Computed values

N$_{2}$O* → NO* + N* on Mo(110) precovered with 1.8 CH$_{2}$CHCHCH$_{2}$/nm², 1.12 nm² of surface per periodic cell | harmonic transition-state theory on optB88-vdW//rev-vdW-DF2 (remark: the same calculation in rev-vdW-DF2 missed its lab check on clean surfaces' barriers; the layer rearranges into a lower form than its reference; the layer has a lower arrangement that the search missed; the layer rearranges into a higher form than its reference, and a lower one may exist) | 300 °C reverse rate constant per site at unit coverages, log10(k/s⁻¹): -10.5
Zn cluster with 2 atoms on Ti(0001), non-reacted adsorption configuration | DFT (PBEsol) (remark: the same calculation in r2SCAN+rVV10 missed its lab check; the program warned about an electronic state; the slab's magnetism may be an artefact) | ΔE(upright or heaped − flat-lying): 1.38 eV
Al3 V1 (1 0 0) [I4/mmm], D022 structure, 16.8 Å slab, relaxed in the 1×1 surface cell, cleaved between planes 1.87 Å apart, V and Al outermost on both faces, V atom 0.15 Å below the outermost atom | r2SCAN meta-GGA (remark: r2SCAN probably overstates the clean faces' magnetism) | outward displacement from the ideal bulk position: -0.07 Å | in-plane shift Δr$_{∥}$ from the bulk lattice site: 0.00 Å | QTAIM atomic charge: 0.12 e | nearest V–Al separation: 2.61 Å | atomic moment μ$_{at}$: 1.61 μB
polar Pca2₁ phase of HfO$_{2}$ with 6.25 cat.% Mg and 12.5 cat.% Ta, zero stress, single Hf$_{26}$Ta$_{4}$Mg$_{2}$O$_{64}$ SQS, homogeneous polarization switching via the tetragonal phase | HSE06 on r2SCAN+rVV10 geometries (remark: the tetragonal structure is distorted) | computed electronic band gap (at the transition state): 5.2 eV
TiCpCl3 adsorbed on Si-terminated C54-TiSi2(111) precovered with 13.9 H per nm², 1.36 nm² of surface per periodic cell | RPBE//rev-vdW-DF2 (remark: the same calculation in rev-vdW-DF2 missed its lab check on clean surfaces; the surface itself rearranges; may include a further rebuilding of the surface) | adsorption energy ΔE$_{ads}$ (exothermic negative): 0.33 eV | adsorption energy difference from the bare surface (positive if weaker): -0.03 eV
Si, Au$_{\mathrm{Si}}$–C$_{\mathrm{i}}$ complex, M$_{tot}$ = 0 μ_B at q = -1, M$_{tot}$ = 1 μ_B at q = -2 | DD-r2SCAN (remark: the same atoms are lower as another defect; the spin is unsure; may be a broken-symmetry spin state; from an extrapolated curve; such barriers missed their lab check, and real ones can be far lower) | classical barrier to hole trapping by the defect in charge state -2, from configuration-coordinate curves: 2.47 eV
hydroxylated (0001) surface of hexagonal La$_{2}$O$_{3}$ with 10.0 OH groups per nm², Al atom (in AlCl; bonded to Cl, and to 3 O of the surface) of the adsorbed product of the step O-H* + O-AlMeCl* → (O)2AlCl* + CH4 (earlier: AlMe2Cl monomer binds at O-H and loses Me as CH4), adsorbate coverage of 0.83 per nm² | r2SCAN ΔSCF on r2SCAN+rVV10 geometries (remark: not checked against measurements; one of several forms of this termination; the surface is metastable, as it has a lower form; the product may have lower forms; a little less sure, as it converged slowly) | Al 2p3/2 photoelectron binding-energy shift ΔE$_{b}$, taking Al bonded to 2 C and Cl in gaseous AlCl(CH3)2 as zero: -3.75 eV | relaxation part of the Al 2p3/2 core-level binding-energy shift relative to Al with 2 C and Cl neighbors in isolated gas-phase (CH3)2AlCl: -1.25 eV
cubic SiC (3C, F-43m) with 3.12% of the carbon atoms replaced by lead (1.5×10²¹ cm⁻³), periodic charge-neutral doping, pristine r2SCAN lattice constants, SOC not included | LAK on r2SCAN geometries (remark: not checked against measurements; the valence band edge is ill-defined) | computed centre of gravity of the lowest impurity band in the gap above the valence-band edge: 0.77 eV | computed E$_{min}$(IB) − E$_{VBM}$ for the lowest in-gap impurity band: 0.62 eV | computed E$_{IB}$,top − E$_{VBM}$ for the lowest in-gap impurity band: 1.30 eV | electron filling of the lowest impurity band in the bandgap: 100 % | Pb contribution to the lowest impurity band within the band gap: 33 % | localization on the atoms neighbouring Pb of the lowest in-gap impurity band: 23 %
short-circuited Ir(001)/PbTiO$_{3}$(001)/Ir(001) capacitor with a tetragonal P4mm film, 16-cation-plane film, TiO$_{2}$-terminated at the bottom and PbO-terminated at the top, Ir (fcc) strained to the film in-plane lattice, sharp interfaces, single domain, polarization down, away from the top electrode | LDA on r2SCAN+rVV10 geometries (remark: the same calculation in HSE06 missed its lab check; carriers spilled into the film in r2SCAN+rVV10, so barriers and fields reflect a pinned band edge, not the interface) | n-type Schottky barrier with polarisation pointing away from the interface: 0.54 eV | electron barrier height for polarization directed toward the interface: -0.47 eV | hole SBH at the interface on the tail side of the polarization vector: 1.03 eV | hole Schottky barrier height with polarization pointing toward the interface: 2.04 eV
Hf$_{0.5}$Zr$_{0.5}$O$_{2}$ with the antipolar Pbca structure, in-plane lattice fixed to the polar phase's (011) plane at -1% biaxial strain, most stable orientation of this phase, one Hf$_{16}$Zr$_{16}$O$_{64}$ special quasirandom structure | DFT-LDA (remark: not checked against measurements) | computed electronic band gap: 4.0 eV
GaP (F-43m) with Si on 3.12% of the Ga sites (7.7×10²⁰ cm⁻³), periodic array of neutral dopants, at the undoped r2SCAN lattice, no spin-orbit coupling | TASK on r2SCAN geometries (remark: the same calculation in HSE06 missed its lab check; the sampled k-points may miss some valleys) | Drude effective mass of the pure host with as many conduction electrons on a homogeneous positive background: 0.402 m0 | unscreened plasma energy E$_{p}$ of the undoped host with an equal conduction-electron density on a uniform positive background: 1.63 eV
β-Si$_{3}$N$_{4}$(0001) with NH$_{2}$ at 6.0 × 10¹⁴ cm⁻² and NH at 6.0 × 10¹⁴ cm⁻², reaction N-H* + N-Mg(C5H5)* → (N)2Mg* + CpH (later ligand exchange; following N-H* + MgCp2 → N-Mg(C5H5)* + CpH; the grafted Mg is bonded to one N and two NH2 of the surface), calculated in a cell of 1.50 square nanometers | HSE06-D3(BJ)//r2SCAN+rVV10 with a ωB97M-V cluster correction (remark: not checked against measurements) | reaction energy ΔE with the products at infinite separation: 1.85 eV | reaction energy with the products still adsorbed: 1.23 eV | energy of desorption of the volatile reaction product: 0.61 eV
Mg dopant at the fcc-Cu Σ27[1-10](115) STGB, replacing Cu at the most open boundary site, coverage of one solute atom per 1.00 nm² | r2SCAN meta-GGA (remark: this method missed its lab check) | segregation energy relative to a substitutional site in bulk Cu (negative = favorable segregation): -0.51 eV
amorphous In-Ga-Zn oxide (In:Ga:Zn = 1:2:1), Ga atom (bonded to 4 O at 1.79 to 1.95 Å), defect-free, quenched sample 6 | HSE06 on r2SCAN geometries (remark: such values missed their lab check; a learned potential made the glass) | quadrupole interaction constant C_Q of the ⁷¹Ga nucleus: -24.9 MHz
a free-standing (001) film of 6 cation layers cut from polar orthorhombic (Pca21) ZrO2, polar axis c, 1×2 cell, with 2 × (OH⁻ added on the positive face and H⁺ added on the negative face), doped with 1 Ba for Zr and 1 O vacancy per 53 Å² cell, dopants in the outermost cation layer at the polarization's positive face | PBEsol on r2SCAN+rVV10 geometries (remark: not checked against measurements; includes a lasting rearrangement of the host; sensitive to the arrangement of H) | dopant-induced shift in the vacuum-level step ΔE$_{vac}$ (P+ surface minus P− surface): 0.25 eV
interstitial O atom near the interface of an Al$_{2}$O$_{3}$ layer on Si(001), 5.2 Å into the amorphous Al2O3 from interface 2, the lower (001) face of Si against Al2O3, bonded to 2 Al + 1 O at charge 0, bonded to 3 Al at charge -2 | r2SCAN meta-GGA (remark: one site in one model; one charge is only metastable; its depth differs with its charge; the same calculation in HSE06 missed its lab check) | 0/-2 CTL with respect to the VBM of Si: -1.29 eV
SiH$_{3}$CH$_{3}$* → CH$_{3}$* + SiH$_{3}$* on Br-precovered, Si-terminated Mo$_{3}$Si(110) (7.4 Br/nm²), 1.35 nm² of surface per periodic cell | rev-vdW-DF2 (remark: this method missed its lab check on clean surfaces' barriers; it binds differently on the clean surface) | TS energy shift, covered minus clean surface, gas-referenced: 1.57 eV
cleavage of the Si–N bond by aqueous H$_{2}$F$_{3}$⁻ in the Si(CH$_{3}$)$_{3}$-NHSiH$_{3}$ cluster model of SiCN, 3 extra explicit H2O, [etchant] = 1 M, direct route, no adduct | ωB97M-V/SMD//B3LYP-D4 (remark: this method missed its lab check) | G(reactant complex) − G(separated reactants) at 25 °C: 17.3 kJ/mol | Gibbs energy of activation Δ‡G at 25 °C referenced to the separated reactants (Si–F bond making, Si–N bond breaking, hydrogen transfer): 52.2 kJ/mol | ΔG(separated reactants → product complex) at 25 °C: -8.7 kJ/mol
cubic zinc-blende Al$_{0.67}$Sc$_{0.33}$N with 8.33% of the cations substituted by Ca and 8.33% by Hf, cell and ions relaxed to zero stress, single Al$_{24}$Sc$_{16}$Hf$_{4}$Ca$_{4}$N$_{48}$ SQS cell | r2SCAN meta-GGA (remark: the same calculation in HSE06 missed its lab check) | computed electronic band gap (counting any defect levels): 2.3 eV
rhombohedral Sb$_{2}$Te$_{3}$ [R-3m], point defect Co$_{\mathrm{Sb}}$ | r2SCAN+rVV10 with HSE06 band edges (remark: an unsure finite-size correction; spin-orbit coupling matters here, and is left out; less sure for a partly filled d or f shell; a charge may not be stable; this method missed its lab check) | E(-/2-) - E$_{VBM}$: 0.17 eV | E$_{CBM}$ - E(-/2-): 0.26 eV
monoclinic ZrO$_{2}$, Hf$_{\mathrm{Zr}}$–Ti$_{\mathrm{Zr}}$ complex, charge -1, spin 1/2, about C1 symmetry, nucleus: O with 1 Hf at 2.12 Å, 1 Ti at 2.18 Å and 2 Zr at 2.23 Å, 2.18 Å from the atom with the most spin | r2SCAN on HSE06 geometries (remark: in a test radical the isotropic part was over 25% off the all-electron value) | isotropic ¹⁷O hyperfine constant A$_{iso}$: -0.44 MHz | ¹⁷O dipolar hyperfine coupling T (A∥ = a$_{iso}$ + 2T): -2.33 MHz
a-InGaZnO$_{4}$, one N2 molecule, diffusion bottleneck in a single cell, its center 0.66 Å from the closest atom of the guest-free glass, closest contact d(N–Zn) = 2.24 Å | rev-vdW-DF2 on r2SCAN+rVV10 geometries (remark: not checked against measurements; a learned potential made the glass; bonds of the glass change; one of the path's saddles is unconfirmed, so the barrier may be too low; a lower path may be missing) | percolation barrier for permeation through the glass, measured from the free gas: 3.61 eV | activation energy for diffusion, from the most stable site to the top of the easiest path through the glass: 2.28 eV
amorphous In-Ga-Zn oxide (In:Ga:Zn = 3:1:2), O atom (bonded to 2 In and 1 Ga; 2.61 Å from the defect) at an O vacancy (charge 0; the missing O was bonded to 3 In and 1 Ga; nearest metals In at 1.9 Å, In at 2.1 Å, In at 2.3 Å, Ga at 2.9 Å and Zn at 3.3 Å) | r2SCAN meta-GGA (remark: such values missed their lab check; a learned potential made the glass) | nuclear quadrupole coupling constant C_Q of ¹⁷O: 4.41 MHz | quadrupole asymmetry parameter η: 0.72
In-Ga-O in the amorphous phase (In:Ga at. ratio 1:5), O atom (bonded to 1 In and 2 Ga; to 1 In and 3 Ga without the defect; 2.66 Å from the defect) at an O vacancy holding one H (charge -1; as H on metal; the missing O was bonded to 3 Ga; nearest metals Ga at 2.0 Å, Ga at 2.2 Å, Ga at 2.2 Å, Ga at 3.4 Å and In at 3.5 Å) | HSE06 on r2SCAN geometries (remark: such values missed their lab check; a learned potential made the glass; it may ionize in a larger cell; metals trap two of the electrons, and in HSE06 such forms are almost never as stable as charge +1) | nuclear quadrupole coupling constant C_Q of ¹⁷O: 6.38 MHz